Calculated properties

Crystal & System & Method & Remark & Result \\
\hline
methyl-terminated amorphous SiO$_{2}$ (model SiOCH, 2.8 Si-CH$_{3}$ nm⁻² and 1.4 OH nm⁻²) with MoO$_{2}$Br$_{2}$ chemisorbed via O-H* + MoO$_{2}$Br$_{2}$ → O-MoO$_{2}$Br* + HBr & reaction MoO2Br* + H2 → MoHOBr(OH)*, surface cell area 1.45 nm² & r2SCAN+rVV10 & one patch of a glass that a learned potential made; the slab may have a lower form & Bader partial charge on the reacting Mo atom in the transition-state structure 2.51 e; Bader partial charge on the reacting O atom in the transition-state structure -0.92 e \\
the reaction Ti(N(CH3)2)3(Cp)* → Ti(N(CH3)2)2(Cp)* + N(CH3)2* on Al-terminated γ-TiAl(110) & - & rev-vdW-DF2 & this method puts whole depositions too far uphill & reaction energy with each species adsorbed separately -1.60 eV \\
gas-phase reaction EtCpH → EtCp + H & EtCpH: 1-ethylcyclopentadiene & optB88-vdW//PBE0-D3(BJ) & not checked against measurements & heat of reaction, ΔH, at 298 K 329.1 kJ/mol \\
Al on Mo's site in a stack of monoclinic HfO2(010) between Mo(110) electrodes & electrode termination layer at interface 1, bonded to 10 Mo and 1 O atoms, sheet density 9.4×10¹³/cm² & LAK & one site in one model; only its sign was checked against measurements & change in n-type Schottky barrier height, ΔSBH_n (positive with rising EWF) 0.01 eV \\